{"formula": "Ca3Ta2O8", "sg": "R-3m", "xc": "HSEsol", "calculated energy gap [eV]": 5.56}
{"formula": "Hf3ZrC2N2", "sg": "P4/mmm", "xc": "WC+SOC", "calculated energy gap [eV]": 0.00}
{"formula": "HfNbV4", "sg": "F-43m", "xc": "HISS+SOC", "calculated energy gap [eV]": 0.00}
{"formula": "Sc2InGaN4", "sg": "Amm2", "case": "ε = -3.6% along [100], all other strain components zero", "xc": "DFT-HSE06", "calculated energy gap [eV]": 2.54}
{"formula": "NaBiSn2O6", "sg": "Imm2", "xc": "DFT-HSE06", "calculated energy gap [eV]": 3.55}
{"formula": "ZnGe4O9", "sg": "C2", "xc": "HISS", "calculated energy gap [eV]": 5.27}
{"formula": "B5N2P2As", "sg": "R3m", "xc": "optB88-vdW", "calculated energy gap [eV]": 0.27}
{"formula": "ordered CdS0.8Se0.2", "sg": "R3m", "xc": "B3LYP", "calculated energy gap [eV]": 1.81}
{"formula": "Na3In3Se2S4", "sg": "C2/m", "xc": "DFT-HSE06", "calculated energy gap [eV]": 2.58}
{"formula": "NiAu2Zn", "sg": "Fm-3m", "xc": "PBEsol+DMFT", "calculated energy gap [eV]": 0.00}
{"formula": "MgCdZn3Te5", "sg": "R3m", "xc": "HISS+SOC", "calculated energy gap [eV]": 2.06}
{"formula": "ZnNi2Sb", "sg": "Fm-3m", "xc": "DFT-HSE06", "calculated energy gap [eV]": 0.00}
{"formula": "ScHfRuCu", "sg": "F-43m", "xc": "WC", "calculated energy gap [eV]": 0.00}
{"formula": "BePb3STe3", "sg": "R3m", "xc": "DFT (LDA)", "calculated energy gap [eV]": 0.32}
{"formula": "OsSbS", "sg": "P21/c", "lab value": "band gap 1.2 eV (thermal gap, from data above 700 K, resistivity vs temperature)", "xc": "DFT-HSE06", "calculated energy gap [eV]": 1.92}
{"formula": "BaMgAu2Zn2", "sg": "C2/m", "xc": "r2SCAN+D4", "calculated energy gap [eV]": 0.00}